Computed values

AlZr [Pbam] | r2SCAN meta-GGA | average formation energy E_f for a vacancy set 1.93 eV
Cu3NiW2Ti3 [I4mm] | r2SCAN meta-GGA | average formation energy E_f for a vacancy set 1.80 eV
L12 Al3Hf [Pm-3m] | r2SCAN meta-GGA | average formation energy E_f for a vacancy set 0.65 eV
Zr3Sc2Ge5 [Cmcm] | r2SCAN meta-GGA | average formation energy E_f for a vacancy set 1.78 eV
ThFe3Co2 [P6/mmm] | r2SCAN meta-GGA | average formation energy E_f for a vacancy set 1.94 eV
Al2NiSc [Cmcm] | r²SCAN+rVV10 | average formation energy E_f for a vacancy set 2.30 eV
Pb3ZnZr5 [P63/mcm] | r2SCAN meta-GGA | average formation energy E_f for a vacancy set 1.88 eV
Ca4GeSi3 [Pmm2] | r2SCAN meta-GGA | average formation energy E_f for a vacancy set 1.29 eV